- AuCoS$_{2}$ (space group R-3m): r²SCAN calculated maximum bandgap in the neighbourhood of the Fermi energy 0.512 eV, calculated energy gap between occupied and unoccupied states 0.512 eV
- AcLaS$_{4}$, (010) surface slab, around 8 Å in thickness, indices relative to the ordered structure's axes, outermost Ac exchanged for Y: HISS EA 2.84 eV
- RuCu$_{3}$Al$_{4}$ (space group P4/mmm), neutral missing Cu atom (site 2 of 3), 32-atom simulation cell: r²SCAN density of states within about 0.4 eV of the Fermi energy 0.330 states/eV per atom
- Ta$_{2}$V$_{2}$CN$_{3}$(11-20) surface (space group P3m1), 6.2 Å thick: r²SCAN work function 4.22 eV
- In2S3 (space group I41md), Se substituting for S (2-fold site), 1 in 18: HSE06 calculated maximum bandgap in the neighbourhood of the Fermi energy 2.828 eV, calculated energy gap between occupied and unoccupied states 2.828 eV [observed: undoped In2S3 (β, I41/amd): band gap 2.1 eV (indirect)]
- Ag2CuTaTe4 (space group P-42m): r²SCAN effective mass of electrons 1.03 m_0
- CsClF (space group I4/mmm): HSE06 unit cell dimension a 4.295 Å, c-axis lattice parameter 19.30 Å, mass density 3.496 g/cc, average nearest-neighbor distance 2.481 Å, shortest interatomic distance d$_{min}$ 2.048 Å
- InAl$_{2}$P$_{2}$As(100) surface (space group I-4m2), 4.0 Å thick: PBEsol ionization energy 5.56 eV